With PBEsol, we obtain for a neutral nickel-on-copper antisite defect in Al3 Cu1 Ni2 (P4mm, No. 99) (24-atom cell, from the pure elements) a formation energy E_f of -0.30 eV.
With LDA, we obtain for Al1 La2 O6 Sc1 (R-3, No. 148) a mass per unit volume of 6.372 g/cm^3, an avg. NN distance rNN of 2.008 Å, a unit-cell edge length a of 5.513 Å, a cell length c of 13.24 Å and a mean separation ⟨d⟩ between lanthanum and its 6 closest neighbors of 2.548 Å.
With LDA, we obtain for Al1 Au2 Sn1 (P-6m2, No. 187) (remark: doubtful: it includes the strain energy of another functional's geometry) a formation energy per atom of -0.28 eV per atom.
With r²SCAN+SOC, we obtain for a (010)-oriented surface of Ni1 Pt1 Si2 (Pmc2_1, No. 26) (5.8 Å film) a calculated band gap of 0.00 eV.